Calculated properties

r2SCAN gives CrHfS3 [Pna21] a ρ_calc of 5.60 g cm⁻³, an energy relative to the most stable decomposition products of 127 meV/atom and a cohesive energy (E_coh) of 5.06 eV per atom.
r2SCAN+U predicts that CaCo2O4 [Fd-3m] has a net magnetic moment μ of 0.00 μ_B/atom.